Calculated properties

[HSE] cubic B1 N1 (F4̄3m), B_N, charge-state-specific ground-state geometry (remark: the spin is unsure; not checked against measurements): lowest principal value of the force dipole tensor at defect charge q = 0 (positive when it dilates the crystal) = 8.4 eV, intermediate eigenvalue of the elastic dipole tensor in charge state 0 (positive for lattice expansion) = 9.3 eV, largest principal value of the elastic dipole tensor in charge state 0 (positive for lattice expansion) = 16.3 eV
[r²SCAN] wurtzite AlN (P63mc), Ga on Al's site next to a vacancy of N, in its lowest form at each charge (remark: not checked against measurements): P_min (q = +1, EF at VBM), lowest principal value of the elastic dipole tensor Pij (P > 0 for expansion) = -3.8 eV, intermediate principal value of the force dipole tensor (elastic dipole, positive for dilation of the crystal) in the +1 charge state, EF at the valence band top = -1.7 eV, elastic dipole tensor, max. principal value (q = +1, EF at VBM, > 0 for expansion) = 7.8 eV
[GGA-PBEsol] sinoite (Si₂N₂O), Mgᵢ, most stable configuration on the diffusion path (remark: not checked against measurements): P_min (q = +2, EF at VBM), lowest principal value of the elastic dipole tensor Pij (P > 0 for expansion) = -11.9 eV, intermediate principal value of the force dipole tensor (elastic dipole, positive for dilation of the crystal) in the +2 charge state, EF at the valence band top = -11.3 eV, elastic dipole tensor, max. principal value (q = +2, EF at VBM, > 0 for expansion) = -9.4 eV
[r²SCAN] cubic Au (Fm3̄m), vanadium on a lattice site adjacent to a monovacancy, most stable configuration on the diffusion path (remark: a doubtful electronic state; the same calculation in PBEsol missed its lab check): lowest principal elastic dipole moment (positive sign: defect expands the lattice) = -9.3 eV, intermediate principal elastic dipole component (sign convention: positive = expansive) = -9.0 eV, elastic dipole tensor, max. principal value (> 0 for expansion) = -9.0 eV
[HSE] monoclinic Ga1 In1 O4 Zn1 (P2/m), Ag_Ga, cation-ordered phase, lowest-total-energy configuration at each defect charge (remark: the supercell may bias an open shell's anisotropy; not checked against measurements): P_min (q = +1, EF at VBM), lowest principal value of the elastic dipole tensor Pij (P > 0 for expansion) = 6.6 eV, intermediate principal value of the force dipole tensor (elastic dipole, positive for dilation of the crystal) in the +1 charge state, EF at the valence band top = 10.1 eV, elastic dipole tensor, max. principal value (q = +1, EF at VBM, > 0 for expansion) = 11.8 eV
[r²SCAN] monoclinic HfO₂, Zr_Hf-V_Hf pair, most stable configuration on the diffusion path (remark: a rival form or path lies close; not checked against measurements): P_min (q = -4, EF at VBM), lowest principal value of the elastic dipole tensor Pij (P > 0 for expansion) = 5.9 eV, intermediate principal value of the force dipole tensor (elastic dipole, positive for dilation of the crystal) in the -4 charge state, EF at the valence band top = 9.2 eV, elastic dipole tensor, max. principal value (q = -4, EF at VBM, > 0 for expansion) = 23.7 eV
[r²SCAN] monoclinic ZrO2 (P21/c), interstitial Zr, in its lowest form at each charge (remark: the supercell may bias an open shell's anisotropy; not checked against measurements): P_min (q = +3, EF at VBM), lowest principal value of the elastic dipole tensor Pij (P > 0 for expansion) = 12.7 eV, intermediate principal value of the force dipole tensor (elastic dipole, positive for dilation of the crystal) in the +3 charge state, EF at the valence band top = 25.1 eV, elastic dipole tensor, max. principal value (q = +3, EF at VBM, > 0 for expansion) = 28.5 eV
[HSE] hexagonal La2O3 (P-3m1), Ge on La's site, in its lowest form at each charge (remark: not checked against measurements): P_min (q = -3, EF at VBM), lowest principal value of the elastic dipole tensor Pij (P > 0 for expansion) = 6.3 eV, intermediate principal value of the force dipole tensor (elastic dipole, positive for dilation of the crystal) in the -3 charge state, EF at the valence band top = 20.3 eV, elastic dipole tensor, max. principal value (q = -3, EF at VBM, > 0 for expansion) = 23.7 eV
[HSE] α-Al₂O₃, As_Al, charge-state-specific ground-state geometry (remark: not checked against measurements): lowest principal value of the force dipole tensor at defect charge q = 0 (positive when it dilates the crystal) = 11.7 eV, intermediate eigenvalue of the elastic dipole tensor in charge state 0 (positive for lattice expansion) = 16.7 eV, largest principal value of the elastic dipole tensor in charge state 0 (positive for lattice expansion) = 16.7 eV
[HSE] zinc-blende GaAs (F4̄3m), Hᵢ, most stable configuration on the diffusion path (remark: the same calculation in r2SCAN missed its lab check): P_min (q = -1, EF at VBM), lowest principal value of the elastic dipole tensor Pij (P > 0 for expansion) = 0.8 eV, intermediate principal value of the force dipole tensor (elastic dipole, positive for dilation of the crystal) in the -1 charge state, EF at the valence band top = 1.7 eV, elastic dipole tensor, max. principal value (q = -1, EF at VBM, > 0 for expansion) = 1.7 eV
[DD-r2SCAN] ZB InP, V_P, charge-state-specific ground-state geometry: P_min (q = -1, EF at VBM), lowest principal value of the elastic dipole tensor Pij (P > 0 for expansion) = -15.0 eV, intermediate principal value of the force dipole tensor (elastic dipole, positive for dilation of the crystal) in the -1 charge state, EF at the valence band top = -15.0 eV, elastic dipole tensor, max. principal value (q = -1, EF at VBM, > 0 for expansion) = -3.2 eV
[GGA-PBEsol] cubic Al (Fm3̄m), Cu_Al-V_Al pair, most stable configuration on the diffusion path (remark: a rival form or path lies close; this method missed its lab check): lowest principal elastic dipole moment (positive sign: defect expands the lattice) = -7.1 eV, intermediate principal elastic dipole component (sign convention: positive = expansive) = -5.4 eV, elastic dipole tensor, max. principal value (> 0 for expansion) = -5.2 eV
[r²SCAN] low quartz (SiO₂), F_O, charge-state-specific ground-state geometry (remark: not checked against measurements): P_min (q = +1, EF at VBM), lowest principal value of the elastic dipole tensor Pij (P > 0 for expansion) = -2.4 eV, intermediate principal value of the force dipole tensor (elastic dipole, positive for dilation of the crystal) in the +1 charge state, EF at the valence band top = -0.3 eV, elastic dipole tensor, max. principal value (q = +1, EF at VBM, > 0 for expansion) = 0.9 eV
[HSE] C (Fd-3m), N on C's site next to Si on C's site, in its lowest form at each charge: lowest principal value of the force dipole tensor at defect charge q = 0 (positive when it dilates the crystal) = 19.9 eV, intermediate eigenvalue of the elastic dipole tensor in charge state 0 (positive for lattice expansion) = 23.5 eV, largest principal value of the elastic dipole tensor in charge state 0 (positive for lattice expansion) = 45.6 eV
[HSE] zircon-type HfSiO₄, Mn_Hf, charge-state-specific ground-state geometry (remark: the supercell may bias an open shell's anisotropy; not checked against measurements): P_min (q = -1, EF at VBM), lowest principal value of the elastic dipole tensor Pij (P > 0 for expansion) = -9.6 eV, intermediate principal value of the force dipole tensor (elastic dipole, positive for dilation of the crystal) in the -1 charge state, EF at the valence band top = -5.5 eV, elastic dipole tensor, max. principal value (q = -1, EF at VBM, > 0 for expansion) = 3.7 eV
[GGA-PBEsol] face-centered cubic Rh, S_Rh (remark: this method missed its lab check): lowest principal elastic dipole moment (positive sign: defect expands the lattice) = 2.0 eV, intermediate principal elastic dipole component (sign convention: positive = expansive) = 2.0 eV, elastic dipole tensor, max. principal value (> 0 for expansion) = 4.1 eV
[r²SCAN] wurtzite GaN (P63mc), interstitial Cu, in its lowest form at each charge (remark: not checked against measurements): P_min (q = +1, EF at VBM), lowest principal value of the elastic dipole tensor Pij (P > 0 for expansion) = 11.4 eV, intermediate principal value of the force dipole tensor (elastic dipole, positive for dilation of the crystal) in the +1 charge state, EF at the valence band top = 15.1 eV, elastic dipole tensor, max. principal value (q = +1, EF at VBM, > 0 for expansion) = 15.1 eV
[HSE] anatase (TiO₂), Geᵢ, most stable configuration on the diffusion path (remark: not checked against measurements): P_min (q = +4, EF at VBM), lowest principal value of the elastic dipole tensor Pij (P > 0 for expansion) = 17.9 eV, intermediate principal value of the force dipole tensor (elastic dipole, positive for dilation of the crystal) in the +4 charge state, EF at the valence band top = 23.7 eV, elastic dipole tensor, max. principal value (q = +4, EF at VBM, > 0 for expansion) = 26.8 eV
[RPBE] MnP-type NiSi (Pnma), Nb on Ni's site (remark: not checked against measurements): lowest principal elastic dipole moment (positive sign: defect expands the lattice) = 9.0 eV, intermediate principal elastic dipole component (sign convention: positive = expansive) = 10.5 eV, elastic dipole tensor, max. principal value (> 0 for expansion) = 14.4 eV
[HSE] bixbyite In₂O₃, P_In, charge-state-specific ground-state geometry (remark: not checked against measurements): P_min (q = +2, EF at VBM), lowest principal value of the elastic dipole tensor Pij (P > 0 for expansion) = -6.0 eV, intermediate principal value of the force dipole tensor (elastic dipole, positive for dilation of the crystal) in the +2 charge state, EF at the valence band top = -4.9 eV, elastic dipole tensor, max. principal value (q = +2, EF at VBM, > 0 for expansion) = 3.0 eV
[DD-r2SCAN] α-quartz GeO₂, F_O-V_Ge pair, charge-state-specific ground-state geometry (remark: the supercell may bias an open shell's anisotropy; not checked against measurements): lowest principal value of the force dipole tensor at defect charge q = 0 (positive when it dilates the crystal) = -11.5 eV, intermediate eigenvalue of the elastic dipole tensor in charge state 0 (positive for lattice expansion) = -1.9 eV, largest principal value of the elastic dipole tensor in charge state 0 (positive for lattice expansion) = 6.2 eV
[RPBE] θ-TaN (P-6m2), Sc on Ta's site (remark: not checked against measurements): lowest principal elastic dipole moment (positive sign: defect expands the lattice) = 0.0 eV, intermediate principal elastic dipole component (sign convention: positive = expansive) = 3.8 eV, elastic dipole tensor, max. principal value (> 0 for expansion) = 3.8 eV
[HSE] 3C-SiC, B_Si-Hᵢ pair, charge-state-specific ground-state geometry (remark: not checked against measurements): lowest principal value of the force dipole tensor at defect charge q = 0 (positive when it dilates the crystal) = -8.2 eV, intermediate eigenvalue of the elastic dipole tensor in charge state 0 (positive for lattice expansion) = -8.2 eV, largest principal value of the elastic dipole tensor in charge state 0 (positive for lattice expansion) = 10.4 eV
[RPBE] cubic Mo (Im3̄m), Zr_Mo-V_Mo pair, most stable configuration on the diffusion path (remark: the same calculation in PBEsol missed its lab check): lowest principal elastic dipole moment (positive sign: defect expands the lattice) = -3.7 eV, intermediate principal elastic dipole component (sign convention: positive = expansive) = 1.1 eV, elastic dipole tensor, max. principal value (> 0 for expansion) = 1.1 eV
[DD-r2SCAN] diamond cubic Si (Fd3̄m), As_Si-Fᵢ pair, charge-state-specific ground-state geometry (remark: the pair may not be bound): P_min (q = +2, EF at VBM), lowest principal value of the elastic dipole tensor Pij (P > 0 for expansion) = 5.4 eV, intermediate principal value of the force dipole tensor (elastic dipole, positive for dilation of the crystal) in the +2 charge state, EF at the valence band top = 5.7 eV, elastic dipole tensor, max. principal value (q = +2, EF at VBM, > 0 for expansion) = 17.9 eV
[HSE] wurtzite ZnO, F_O-V_Zn pair, charge-state-specific ground-state geometry (remark: not checked against measurements): P_min (q = +1, EF at VBM), lowest principal value of the elastic dipole tensor Pij (P > 0 for expansion) = 6.4 eV, intermediate principal value of the force dipole tensor (elastic dipole, positive for dilation of the crystal) in the +1 charge state, EF at the valence band top = 8.3 eV, elastic dipole tensor, max. principal value (q = +1, EF at VBM, > 0 for expansion) = 9.2 eV
[RPBE] cubic W (Im3̄m), Zn_W-V_W pair, most stable configuration on the diffusion path (remark: the same calculation in PBEsol missed its lab check): lowest principal elastic dipole moment (positive sign: defect expands the lattice) = -14.5 eV, intermediate principal elastic dipole component (sign convention: positive = expansive) = -10.9 eV, elastic dipole tensor, max. principal value (> 0 for expansion) = -10.9 eV
[r²SCAN] beta-Si₃N₄, Cr_Si, charge-state-specific ground-state geometry (remark: the supercell may bias an open shell's anisotropy; not checked against measurements): P_min (q = -1, EF at VBM), lowest principal value of the elastic dipole tensor Pij (P > 0 for expansion) = 7.0 eV, intermediate principal value of the force dipole tensor (elastic dipole, positive for dilation of the crystal) in the -1 charge state, EF at the valence band top = 10.7 eV, elastic dipole tensor, max. principal value (q = -1, EF at VBM, > 0 for expansion) = 18.9 eV
[DD-r2SCAN] monoclinic ordered Hf₀.₅Zr₀.₅O₂ (Pc), C_O-N_O pair, ordered alloy, ground-state structure in each charge state (remark: not checked against measurements): P_min (q = +1, EF at VBM), lowest principal value of the elastic dipole tensor Pij (P > 0 for expansion) = -6.9 eV, intermediate principal value of the force dipole tensor (elastic dipole, positive for dilation of the crystal) in the +1 charge state, EF at the valence band top = 10.9 eV, elastic dipole tensor, max. principal value (q = +1, EF at VBM, > 0 for expansion) = 19.9 eV
[HSE] beta-Ga2O3 (C2/m), Li on Ga's site, in its lowest form at each charge (remark: not checked against measurements): P_min (q = -2, EF at VBM), lowest principal value of the elastic dipole tensor Pij (P > 0 for expansion) = 3.3 eV, intermediate principal value of the force dipole tensor (elastic dipole, positive for dilation of the crystal) in the -2 charge state, EF at the valence band top = 4.4 eV, elastic dipole tensor, max. principal value (q = -2, EF at VBM, > 0 for expansion) = 4.8 eV
[RPBE] ε-CoSi, C_Si (remark: not checked against measurements): lowest principal elastic dipole moment (positive sign: defect expands the lattice) = -9.5 eV, intermediate principal elastic dipole component (sign convention: positive = expansive) = 0.1 eV, elastic dipole tensor, max. principal value (> 0 for expansion) = 0.1 eV
[r²SCAN] C16 CuAl₂, Ir_Al (remark: not checked against measurements): lowest principal elastic dipole moment (positive sign: defect expands the lattice) = -9.2 eV, intermediate principal elastic dipole component (sign convention: positive = expansive) = -1.1 eV, elastic dipole tensor, max. principal value (> 0 for expansion) = -0.5 eV